The reaction [C5H7O2]* + WF6 → F* + [C5H7O2]WF5* at a full inhibitor layer of acetylacetone (enol) (bound by Hacac → C5H7O2* + ½ H2; 2.7 per nm²) on bare W(110) (1.48 nm² cell) was studied in r2SCAN+rVV10, where its Bader charge of the reacting O atom at the transition state equals -1.17 e and its Bader charge of the reacting F atom at the transition state equals -0.73 e.
Within optB88-vdW//r2SCAN+rVV10, the reaction Mo(CO)6 → MoC6O6(NH2)* (in which the surface's Si-N bond parts, with what it took from the surface in brackets) on α-cristobalite SiO2(101) with 4.9 NH2 per nm² (1.63 nm² cell) (remark: not checked against measurements; the slab has a lower form; the surface is metastable, as it has a lower form) is found to have a reaction energy (from the separated reactants to the adsorbed products) of -0.48 eV.